Calculated properties

* Sn4Au3Na in #186: r2SCAN volume 24 Å³/atom